Computed values

DFT-PBEsol predicts that cubic VC ((001) in-plane biaxial strain of -2%) has an electronic density of states near the Fermi level (within about 0.2 eV) of 0.519 states/eV per atom, an average vF of 4.993 10⁵ m/s, a ΔE vs. the undeformed cell of 18.88 meV per atom and a mean in-plane normal stress in the tension-positive convention of -17.95 GPa.